First-principles data

r2SCAN run on ScHf2N [Cmmm] finished: density of states N(E) averaged over approximately E_F ± 0.2 eV = 0.680 states/eV per atom, ⟨v_F⟩ = 3.681 10⁵ m/s, intraband plasma frequency ω_p (isotropic average) = 4.120 eV, orientation-averaged ρλ product = 12.15 10⁻¹⁶ Ω m²
r2SCAN-L run on Cu₄Zn₂Ca [I4/mmm, no. 139] finished: density of states N(E) averaged over approximately E_F ± 0.2 eV = 0.349 states/eV per atom
PBEsol run on AuPdO₂ [C2/m, no. 12] finished: density of states N(E) averaged over approximately E_F ± 0.2 eV = 0.296 states/eV per atom
HSE03+SOC run on FeV₅ [Cmmm, no. 65] finished: density of states N(E) averaged over approximately E_F ± 0.2 eV = 0.727 states/eV per atom
r2SCAN run on Co₂Si₂Ge [P3̄m1, no. 164], on the lattice of Co2Ga2Ge finished: density of states N(E) averaged over approximately E_F ± 0.2 eV = 0.362 states/eV per atom, intraband plasma frequency ω_p (isotropic average) = 3.151 eV, free-carrier plasma energy in the ab plane = 3.555 eV, ω_p ∥ c = 2.124 eV, orientation-averaged ρλ product = 20.46 10⁻¹⁶ Ω m², ρλ figure of merit for basal-plane transport = 16.48 10⁻¹⁶ Ω m²
r2SCAN run on WTi₅C₃ [P3m1, no. 156] (remark: doubtful) finished: density of states N(E) averaged over approximately E_F ± 0.2 eV = 0.710 states/eV per atom
r2SCAN-L run on AuPt₂Mg₃ [P4/mmm, no. 123], -1.5% biaxial strain in the (110) plane finished: density of states N(E) averaged over approximately E_F ± 0.2 eV = 0.259 states/eV per atom, ΔE vs. the undeformed cell = 5.000 meV atom⁻¹, mean in-plane stress (negative in compression) = -2.911 GPa
HISS run on Heusler AlCu₂Ti, +2% biaxial strain in the (110) plane, other dimensions held finished: density of states N(E) averaged over approximately E_F ± 0.2 eV = 0.331 states/eV per atom, ⟨v_F⟩ = 6.609 10⁵ m/s, ΔE vs. the undeformed cell = 11.11 meV atom⁻¹, mean in-plane stress (negative in compression) = 6.245 GPa
HSE06 run on Ti4CoCu3 [P4mm] finished: density of states N(E) averaged over approximately E_F ± 0.2 eV = 0.489 states/eV per atom
PBEsol run on Al₃RuPtRh [P4mm, no. 99] finished: density of states N(E) averaged over approximately E_F ± 0.2 eV = 0.240 states/eV per atom, G_Hill = 99.75 GPa, isotropic Young's modulus in the Voigt–Reuss–Hill (VRH) scheme = 258.9 GPa, c11 = 307.3 GPa, c12 = 188.1 GPa, c13 = 138.0 GPa
LDA run on alpha-VSr₂O₄ finished: density of states N(E) averaged over approximately E_F ± 0.2 eV = 0.337 states/eV per atom, spin polarization near E_F = 77.18 %, highest spin magnetic moment among all atomic sites = 0.709 μB
r2SCAN run on Ga₂Pt₂ScMg [P3̄m1, no. 164] finished: density of states N(E) averaged over approximately E_F ± 0.2 eV = 0.404 states/eV per atom, intraband plasma frequency ω_p (isotropic average) = 6.275 eV, free-carrier plasma energy in the ab plane = 6.326 eV, ω_p ∥ c = 6.172 eV, orientation-averaged ρλ product = 10.29 10⁻¹⁶ Ω m², ρλ figure of merit for basal-plane transport = 10.20 10⁻¹⁶ Ω m²
optB86b-vdW run on Nb5C2N3 [P-6m2] finished: density of states N(E) averaged over approximately E_F ± 0.2 eV = 0.466 states/eV per atom
HSE06 run on BiAgLiNa [F4̄3m, no. 216] finished: density of states N(E) averaged over approximately E_F ± 0.2 eV = 0.009 states/eV per atom
r2SCAN+SOC run on CuPd₄ [I4/mmm, no. 139] (remark: doubtful) finished: density of states N(E) averaged over approximately E_F ± 0.2 eV = 1.595 states/eV per atom
MS-PBEl run on KSr2Ca3 [P4/mmm] finished: density of states N(E) averaged over approximately E_F ± 0.2 eV = 1.034 states/eV per atom
vdW-DF2 run on NbVW [P4/nmm] finished: density of states N(E) averaged over approximately E_F ± 0.2 eV = 1.242 states/eV per atom
BEEF-vdW run on ZrHfGe [P4/nmm, no. 129] finished: density of states N(E) averaged over approximately E_F ± 0.2 eV = 0.645 states/eV per atom
LDA (VWN) run on Au3Zn2 [Immm], on the lattice of Au3Cu2 finished: density of states N(E) averaged over approximately E_F ± 0.2 eV = 0.252 states/eV per atom
N12 run on SnGa₃Ba₂ [Pmm2, no. 25] finished: density of states N(E) averaged over approximately E_F ± 0.2 eV = 0.530 states/eV per atom
AM05 run on Pd₄RuTi₃ [P4/mmm, no. 123] finished: density of states N(E) averaged over approximately E_F ± 0.2 eV = 0.573 states/eV per atom
r2SCAN-L run on Zn₂Au₂La [I4/mmm, no. 139], +1.5% uniaxial strain along [001] finished: density of states N(E) averaged over approximately E_F ± 0.2 eV = 0.580 states/eV per atom
r2SCAN+SOC run on Ta3Ti3N4 [P4mm] finished: density of states N(E) averaged over approximately E_F ± 0.2 eV = 0.462 states/eV per atom
r2SCAN+rVV10 run on Co₃TaTi₄ [P4/mmm, no. 123] finished: density of states N(E) averaged over approximately E_F ± 0.2 eV = 0.970 states/eV per atom